Computed values

Formula  Case  Method  Remark  ΔBE(Ta 4f7/2) vs. the substrate peak [eV]
bare cubic TaN(100), distorted  surface Ta atom (bonded to 5 N, and to C of the adsorbate; 0.6 Å below the adsorbate-free surface's top heavy atom; one of 2 alike) beside intact adsorbed CoCp2, coverage 0.65 per nm²  PBEsol ΔSCF on r2SCAN+rVV10 geometries  its lab check passed, but had no case like this; the thin slab distorts; the surface is metastable, as it has a lower form; partly dissociated, with a bond stretched by over 18%; the slab is probably too thin, so it may be 0.4 eV off  -0.26